Calculated properties

SiOCN (amorphous, 11 at% H, model formula Si40O40N18C10H14), reaction Si-C + H2O → Si-OH + H-C of one molecule with one Si-C bond, at one 1.88 Å bond picked as typical, with the attacked Si bonded to 2 O, 1 N and 1 C, and the leaving C to 4 Si at angles of 105°, 111° and 122° to the bond by PBE0-D3(BJ) on r²SCAN+rVV10 geometries (remark: the glass is a bond-switching model) => calculated gap of the cell at Γ (before the molecule comes) 6.67 eV, calculated gap of the cell at Γ (with the molecule beside it, before it reacts) 6.68 eV, calculated gap of the cell at Γ (at the transition state) 6.45 eV, calculated gap of the cell at Γ (in the product) 6.56 eV
hydrogenated amorphous silicon carbonitride (a-SiCN:H, 39 at.% H, Si36N22C28H54 cell), reaction Si-CH3 + NH3 → Si-NH2 + CH4 of one molecule with one Si-CH3 bond, at one 1.87 Å bond picked for a low transition state, with the attacked Si bonded to 2 N and 2 C, and the leaving C to 3 H and 1 Si at angles of 109°, 110° and 114° to the bond by PBE0-D3(BJ) on r²SCAN+rVV10 geometries (remark: the glass is a bond-switching model) => calculated gap of the cell at Γ (before the molecule comes) 5.39 eV, calculated gap of the cell at Γ (with the molecule beside it, before it reacts) 5.42 eV, calculated gap of the cell at Γ (at the transition state) 5.05 eV, calculated gap of the cell at Γ (in the product) 5.38 eV
hydrogenated amorphous silicon carbide (SiC:H) with 42% H (modelled as Si40C44H60), reaction Si-Si + HCl → Si-Cl + H-Si of one molecule with one Si-Si bond, at one 2.39 Å bond picked as typical, with the attacked Si bonded to 1 H, 2 C and 1 Si, and the leaving Si to 2 C and 2 Si at angles of 95°, 115° and 130° to the bond by PBE0-D3(BJ) on r²SCAN+rVV10 geometries (remark: the glass is a bond-switching model; the highest of 2 saddles) => calculated gap of the cell at Γ (at the transition state) 4.04 eV
Si3N4 with an amorphous structure, reaction Si-N + HCl → Si-Cl + H-N of one molecule with one Si-N bond, at one 1.65 Å bond picked for a low transition state, with the attacked Si bonded to 4 N, and the leaving N to 3 Si at angles of 118° and 132° to the bond by r²SCAN+rVV10 (remark: a learned potential made the glass; the molecule falls apart with no barrier; the attacked bond doesn't fully break) => calculated gap of the cell at Γ (in the product) 3.27 eV